| compound | symmetry | system | method | result | experimental value |
|---|---|---|---|---|---|
| ZrCdLa$_{2}$O$_{6}$ | P2$_{1}$/c | - | r2SCAN | mass density 6.64 g cm⁻³; energy above the convex hull of competing phases 15 meV atom⁻¹; cohesive energy E$_{c}$ 6.41 eV atom⁻¹ | - |
| Ti2RuO6 | P42/mnm | - | r²SCAN+U | magnetic moment 0.0 μ_B/atom | - |
| FeOsCl8 | Immm | - | r²SCAN+U+rVV10 | formation enthalpy -0.7 eV atom⁻¹ | - |
| VIrAl | P63/mmc | - | PBE | magnetic moment 0.0 μ_B/atom | - |
| Pt$_{3}$Rh$_{6}$Ca$_{2}$B$_{6}$ | P6/mmm | - | r2SCAN | volume per atom 14 Å3/atom | - |
| Sn$_{2}$FeMnCa$_{2}$ | P$\bar{4}$m2 | - | r2SCAN | formation enthalpy -0.4 eV atom⁻¹ | - |
| CsVS$_{2}$O$_{8}$ | P$\bar{3}$ | - | r2SCAN | mass density 3.40 g cm⁻³; energy above the convex hull of competing phases -54 meV atom⁻¹; cohesive energy E$_{c}$ 4.76 eV atom⁻¹ | - |
| Ru$_{2}$Sc$_{3}$C$_{3}$ | Cmcm | - | r2SCAN | volume per atom 13 Å3/atom | - |
| Ni$_{3}$Li$_{2}$H$_{4}$ | I4/mmm | - | r2SCAN | mass density 5.23 g cm⁻³; cohesive energy E$_{c}$ 3.07 eV atom⁻¹; electronic DOS g(E$_{F}$) 0.21 per eV per atom | - |
| Si$_{2}$O$_{3}$ClF | Pc | - | r²SCAN+rVV10 | magnetic moment 0.0 μ_B/atom | - |
| quartz (SiO$_{2}$) | P3$_{2}$21 | spin-paired calculation | r2SCAN | mass density 2.64 g cm⁻³; cohesive energy E$_{c}$ 6.47 eV atom⁻¹ | SiO2 (quartz, P3121): density 2651 kg/m³ (single crystal, trigonal 32), cohesive energy 434 kcal/mol |
| CrK$_{2}$Cl$_{4}$ | Cmce | - | r²SCAN+U+rVV10 | formation enthalpy -1.9 eV atom⁻¹ | CrK2Cl4 (phase not stated): formation enthalpy -303.6 kcal/mol |